Compound	Symmetry	System	Theory	Remark	Isotropic hyperfine coupling constant of ¹⁷⁷Hf [MHz]	¹⁷⁷Hf dipolar HFC A_dip (A∥ = A_iso + 2A_dip) [MHz]
monoclinic HfO2	-	W_Hf–S_O center, charge -1, spin 3/2, on the O site with 3 Hf at a mean 2.08 Å, about C1 symmetry, nucleus: Hf with 6 O at 2.09 to 2.21 Å and 1 S at 2.40 Å, 4.39 Å from the atom with the most spin	r2SCAN on HSE06 geometries	hardly checked against measurements for such a metal; the isotropic part lacks core polarization	8.84	0.54
ZrHfO4	Pc, monoclinic	Y_Hf–W_Hf center, polar orthorhombic phase, Hf and Zr in alternate (001) planes, charge -1, spin 1, about C1 symmetry, nucleus: Hf with 7 O at 2.05 to 2.25 Å, 3.53 Å from the atom with the most spin	HSE06	hardly checked against measurements for such a metal; the isotropic part lacks core polarization	4.40	0.28
m-ZrO2	-	Nb_Zr–Hf_Zr center, charge -1, spin 1, about C1 symmetry, nucleus: Hf with 7 O at 2.06 to 2.25 Å, part of the defect, 4.06 Å from the atom with the most spin	HSE06	hardly checked against measurements for such a metal; the isotropic part lacks core polarization	2.46	0.26